{"compound": "bond scission of adsorbed SiHF that gives SiH* and F* on ruthenium (0001)", "method": "optB88-vdW//rev-vdW-DF2", "remark": "not checked against measurements; a bond is so stretched that an adsorbate may be little more than its pieces", "reaction energy for separately adsorbed reactants and products [eV]": 1.09}